DFT results

| compound | system | method | remark | HOMO energy relative to the vacuum level on the atom's side [eV] | LUMO energy referenced to vacuum at the atom-bearing face [eV] |
|---|---|---|---|---|---|
| single K atom on free-standing ML 1H-WSe₂ with an in-plane Se divacancy, both vacancies in the top face at adjacent sites | where it lands from above, in a periodic sheet of 79 atoms | r²SCAN+rVV10 | - | -4.07 | -3.60 |
| one Pd adatom on freestanding perfect h-BN monolayer with the in-plane lattice expanded by 4% biaxially | where it lands, in a periodic sheet of 72 atoms | HSE06+rVV10 on r²SCAN+rVV10 geometries | - | -5.49 | -2.22 |
| single Hf atom on freestanding pristine monolayer HfS₂ in the 1T phase | where it lands, in a periodic sheet of 48 atoms | r²SCAN+rVV10 | - | -4.87 | -4.60 |
| one Hf atom on free-standing monolayer 1T-PtSe2 with one Se vacancy in the upper face | where it lands from above, in a periodic sheet of 47 atoms | r²SCAN+rVV10 | - | -5.46 | -4.10 |
| single Au adatom on free-standing monolayer h-BN with an H-terminated six-atom ring vacancy (6 rim atoms, one H each) | where it lands, in a periodic sheet of 72 atoms | r²SCAN+rVV10 | - | -5.40 | -4.10 |
| single Au atom on freestanding 1T-SnS₂ monolayer with one S vacancy in the top S layer | where it lands from above, in a periodic sheet of 47 atoms | r²SCAN+rVV10 | the spin state depends on the k-mesh | -5.17 | -5.05 |
| single K atom on free-standing ML 1H-MoS₂ with an in-plane S divacancy, both vacancies in the top face at adjacent sites | where it lands from above, in a periodic sheet of 79 atoms | HSE06+rVV10 on r²SCAN+rVV10 geometries | - | -5.02 | -4.05 |
| one Nb atom on free-standing monolayer h-BN with a divacancy | where it lands, in a periodic sheet of 70 atoms | r²SCAN+rVV10 | - | -4.15 | -2.80 |
| Co adatom on free-standing 1L 1H-MoSe₂ with a MoSe6 nanopore (one Mo and all six Se bonded to it absent) | where it lands, in a periodic sheet of 74 atoms | r²SCAN+rVV10 | - | -5.26 | -4.88 |
| single Na atom on suspended single-layer 1H-WSe₂ with one V_Se in the top face | where it lands from above, in a periodic sheet of 80 atoms | r²SCAN+rVV10 | - | -4.25 | -3.61 |
| lone In atom on a substrate-free pristine 1H-MoSe₂ single layer | where it lands, in a periodic sheet of 81 atoms | HSE06+rVV10 on r²SCAN+rVV10 geometries | the spin state depends on the k-mesh | -3.96 | -3.54 |
| one chromium atom on an unsupported 1T-HfSe₂ monolayer with two selenium vacancies, one on each side, at the closest possible distance | where it lands, in a periodic sheet of 46 atoms | r²SCAN+rVV10 | the spin state depends on the k-mesh | -4.76 | -4.64 |